Calculated properties

Crystal, Space group, Functional, ε1 at 633 nm, Imaginary part of the relative permittivity at 633 nm
Tm2OsB6, Pbam, DFT (r2SCAN), 15, 13
YLaGe, "I4/mmm, No. 139", DFT (r2SCAN), 2.0, 19
Cu4Mg3Ge4, "Immm, No. 71", DFT (r2SCAN), 0.18, 19
Mg2SnN, R-3m, DFT (r2SCAN), -7.3, 6.9
InZn2Ag7Sb2, "Cmmm, No. 65", DFT (r2SCAN), -9.6, 21
Zn15Zr2Mg2, "R-3m, No. 166", DFT (r2SCAN), 5.2, 28
Zr2Fe5B4, Fmmm, DFT (r2SCAN), 2.9, 21
Au2Pd2Zr, "C2/m, No. 12", DFT (r2SCAN), 11, 22
IrRuCa2Si2, "P-4m2, No. 115", DFT (r2SCAN), 1.4, 14
Sc8As3P3S, "R-3m, No. 166", DFT (r2SCAN), 6.9, 11
Rh3Zr4Ge, "Pm, No. 6", DFT (r2SCAN), 2.2, 24
GaIn3La2, "Fmmm, No. 69", DFT (r2SCAN), 2.6, 15
Rh2Mg2Ca, "P4/mbm, No. 127", DFT (r2SCAN), -4.4, 13
AlZn4Y5, "P4/mmm, No. 123", DFT (r2SCAN), 2.0, 21
Cu8Pd, "I4/mmm, No. 139", DFT (r2SCAN), -12, 12
MgY2La, "P4/mmm, No. 123", DFT (r2SCAN), -0.03, 20